First-principles data

r²SCAN+SOC predicts that the (001) surface of La3IrPt in C2/m (9.4 Å film) (remark: doubtful: it includes the strain energy of another functional's geometry) has a surface formation energy of 0.54 J/m^2.
r²SCAN+rVV10 predicts that the point defect Mg_Co in AlCoLa2O6 in No. 148 (1/4 substitution) (remark: doubtful: the cells may be in different spin or electronic states, so their differences needn't come from the stated change) has a computed widest band gap in the vicinity of the Fermi level of 1.311 eV.
PET-OMat-S (machine-learned potential) predicts that the point defect v_Ge^{0} (site 1 of 8) in ordered Sn0.375Si0.125Ge0.5 in No. 8 (48-atom host supercell, chemical potentials taken from the elemental phases) (remark: doubtful: a label or description may not fit the structure that was computed) has a defect formation enthalpy ΔHf of 2.46 eV.
DFT (r2SCAN) gives the (110) face of Zn5CuAg4 in No. 123 (film 6.3 angstroms in thickness) an average nearest-neighbor distance ⟨dNN⟩ of 2.651 Å, a film thickness measured between the outermost atomic centers of 4.292 Å and a shortest interatomic distance of 2.457 Å.
N12 gives the point defect Ga_Ni in NiPdGe in No. 129 (1/8 substitution) a N(E) within ~0.4 eV of EF of 0.425 states/eV per atom.
r²SCAN+SOC predicts that HfPt9Sn2 in P4/mmm has a N(E) within ~0.4 eV of EF of 0.298 states/eV per atom.
PET-OMat-S (machine-learned potential) gives the (100) face of ordered In0.6Ga0.4Te0.6Se0.4 in No. 139 (film 4.2 angstroms in thickness) a surface formation energy of 0.07 J/m^2.
DFT (r2SCAN) predicts that the point defect Cu_Fe (next to 1 B, 4 Fe, 1 Nb and 4 Ta) in ordered Ta0.5Nb0.5FeB in No. 38 (1/10 substitution) has a N(E) within ~0.4 eV of EF of 0.349 states/eV per atom, a spin polarisation of the electronic states near the Fermi level of -19.54 %, a total spin moment per cell of 19.2 μB and a highest spin magnetic moment among all atomic sites of 2.635 μB.
EAM (force field) predicts that Au6CuPd in No. 139 has an average volume per atom of 16.1 A^3/atom.
DFT (PBEsol) gives BaSrMg4Ti4O14 in Cm an average volume per atom of 11.4 A^3/atom.
DFT (PBEsol) gives a (001)-oriented slab of NiAgO2 (ca. 7 Å thick, in the ordered crystal's own setting, outermost Ag sites occupied by Cu) a N(E) within ~0.2 eV of EF of 0.392 states/eV per atom, a spin polarisation of the electronic states near the Fermi level of 57.88 % and a highest spin magnetic moment among all atomic sites of 0.896 μB.
r²SCAN+SOC predicts that Ag4Au4Pd in No. 139 (remark: doubtful: it includes the strain energy of another functional's geometry) has an enthalpy of formation of -0.10 eV atom⁻¹.
SCAN+rVV10 gives the (11-20) surface of RuCoCu2Al6 in P3m1 (8.2 Å film) (remark: doubtful: it includes the strain energy of another functional's geometry) a surface formation energy of 1.93 J/m^2.
DFT (r2SCAN) predicts that HfWZn4 in F-43m (remark: doubtful: the average over energy may be far from the value at the Fermi level itself, and can even change the other way) has a N(E) within ~0.4 eV of EF of 0.567 states/eV per atom.
DFT (PBEsol) predicts that the point defect P_O (site 4 of 4) in W2CuCaO8 in No. 2 (1/32 substitution) has a substitution energy E_sub of 4.68 eV.
DFT (r2SCAN) gives a neutral Ni vacancy (site 4 of 6) in Pt2Ni6Ge3Si5 in Pm (32-atom cell, from the pure elements) a defect formation enthalpy ΔHf of 1.86 eV.
DFT (PBEsol) gives the (11-20) surface of CsCaSbBr6 in P312 (14.7 Å film) a conduction band minimum below the vacuum level of 3.59 eV.
DFT (PBEsol) predicts that the (101) face of Al4CoGd2Ge2 in No. 139 (film 8.0 angstroms in thickness) has an average nearest-neighbor distance ⟨dNN⟩ of 2.571 Å, a film thickness measured between the outermost atomic centers of 7.161 Å and a shortest interatomic distance of 2.331 Å.
DFT (r2SCAN) gives the (101) face of bct Sn in No. 139 (film 12.8 angstroms in thickness) an average nearest-neighbor distance ⟨dNN⟩ of 3.196 Å, a film thickness measured between the outermost atomic centers of 10.11 Å and a shortest interatomic distance of 3.175 Å.
MACE-MPA-0 (machine-learned potential) gives Cu5ZrSc4 in No. 123 an enthalpy of formation of -0.24 eV atom⁻¹.
DFT (r2SCAN) predicts that the (001) surface of Li2TeS3 in P21/c (7.7 Å film) has a conduction band minimum below the vacuum level of 4.34 eV.
r²SCAN+D3(BJ)-ATM gives ordered Ta0.2Nb0.8 in No. 87 a N(E) within ~0.2 eV of EF of 1.400 states/eV per atom.
DFT (r2SCAN) gives the point defect v_Gd^{0} in Os2Gd in No. 194 (calculated in a cell of 36 atoms) a N(E) within ~0.4 eV of EF of 0.867 states/eV per atom, a spin polarisation of the electronic states near the Fermi level of 2.13 %, a total spin moment per cell of 73.74 μB and a highest spin magnetic moment among all atomic sites of 7.150 μB.
DFT (PBEsol) gives Ni6RuIrGe2Si6 in No. 146 an average volume per atom of 11.9 A^3/atom.
r²SCAN+SOC gives the point defect v_Se^{0} in YLaSeS in No. 160 (28-atom host supercell, chemical potentials taken from the elemental phases) a defect formation enthalpy ΔHf of 4.67 eV.
r²SCAN+D3(BJ) predicts that a freestanding sheet of TeSe2 in No. 12 (2-layer) has a computed Eg (direct) of 1.625 eV.
DFT (PBEsol) gives HgNaRbF6 in No. 149 (remark: doubtful: the cell is unstable against strain in DFT) a single-crystal elastic constant C11 of 15.86 GPa, a single-crystal elastic constant C12 of 36.09 GPa, a single-crystal elastic constant C13 of 14.68 GPa, a single-crystal elastic constant C33 of 22.11 GPa and a single-crystal elastic constant C44 of 10.31 GPa.
DFT (r2SCAN) gives NiC4N2H8O4 in No. 12 a hole effective mass (harmonic mean over directions) of 1.403 m_0 and a highest spin magnetic moment among all atomic sites of 1.677 μB.
DFT (PBEsol) predicts that the point defect Ni_Au in AuBa2 in No. 164 (1/9 substitution) has a substitution energy E_sub of 1.64 eV.
SCAN predicts that the point defect In_Mg^{0} (site 3 of 5) in BiInMg14 in No. 123 (calculated in a cell of 32 atoms) has a N(E) within ~0.4 eV of EF of 0.404 states/eV per atom.
DFT (r2SCAN) gives C substituting for P in CsRbCd2P2 in P-3m1 (1 in 8) a lattice parameter a of 4.351 Å, a length of lattice vector c of 11.22 Å, an average distance from the dopant site to its 3 nearest neighbors of 2.213 Å and a ΔV_atom/V_atom of -2.396 %.
DFT (r2SCAN) gives the (10-10) face of NbHf2C3 in No. 164 (film 11.1 angstroms in thickness) a N(E) within ~0.2 eV of EF of 0.256 states/eV per atom.